Simulation summary

* a-SiO<sub>2</sub> (4.1 OH/nm²), inhibitor layer of (dimethylamino)dimethyl(octyl)silane (bound by SiMe2(nOct)(NMe2) + H* → SiC10H23* + C2H7N), lateral cell area 1.45 nm², 0.7 molecules per square nanometre: r2SCAN+rVV10 (remark: one patch of a glass that a learned potential made; the slab has a lower form) highest occupied level of the slab relative to vacuum -6.92 eV, E<sub>LUMO</sub> of the slab relative to E<sub>vac</sub> -1.79 eV
* an O vacancy in amorphous In-Ga-Zn oxide (In:Ga:Zn = 2:1:1): DD-PBE0 (remark: a learned potential made the glass; not checked against measurements) SD over sites of the lowest one-hop vacancy diffusion barrier, charge state +2 0.27 eV
* lanthanum-doped ZrO<sub>2</sub>, monoclinic P21/c polymorph, 6.25% cation-site substitution, 1.56% of O sites vacant as compensation, no applied stress, one SQS realization with cell contents Zr<sub>30</sub>La<sub>2</sub>O<sub>63</sub>: r²SCAN (remark: not checked against measurements) average high-frequency dielectric constant ε<sub>∞</sub> 4.82
* the gas-phase silylation Ir(MeCp)(chd) + SiH4 → Ir(SiH3)(chd) + MeCpH, MeCpH: 1-methylcyclopentadiene, chd: 1,3-cyclohexadiene: PW6B95-D3(BJ)//ωB97X-D3(BJ) (remark: not checked against measurements; the saddle lies below the separated products; part of the path wasn't followed, so the barrier may be higher) enthalpy barrier at 298 K with respect to the free reactants on the singlet potential energy surface 107.4 kJ mol⁻¹
* pyridine adsorbed on bare GaN(10-10), molecularly adsorbed at 1.01 per nm²: r2SCAN+rVV10 distortion energy of the surface on adsorption 0.21 eV, E(adsorbate in adsorbed geometry) − E(relaxed free adsorbate) 0.05 eV, interaction energy (E<sub>int</sub>) of the distorted fragments, adsorbate and surface -1.96 eV, nonlocal correlation contribution to the adsorption energy (dispersion) -0.29 eV
* wurtzite Al0.83Sc0.17N with In on 12.5% of the cation sites, stress-free, one quasi-random Al34Sc8In6N48 cell: LDA (remark: the same calculation in r2SCAN+rVV10 missed its lab check) ε<sub>∞</sub> perpendicular to c 5.22, optical dielectric constant along the c-axis 5.47
* amorphous GaZnO_x (Ga/Zn = 5/1), O atom (bonded to 3 Ga; 2.96 Å from the defect) at interstitial H (charge +1; as a hydroxyl; nearest metals Ga at 2.4 Å, Ga at 2.6 Å, Ga at 2.6 Å, Ga at 2.8 Å and Ga at 3.4 Å): LAK on r2SCAN geometries (remark: such values missed their lab check; a learned potential made the glass; includes a lasting rearrangement of the glass) ¹⁷O NMR quadrupolar coupling parameter C_Q 4.30 MHz
* adsorbed N atom on the Si-terminated CoSi<sub>2</sub>(111) surface precovered with 5.4 SiCl/nm², 1.12 nm² surface supercell: rev-vdW-DF2 shortest N-Si distance (adsorbate N, surface Si) 1.77 Å, shortest N-Co distance (adsorbate N, surface Co) 2.04 Å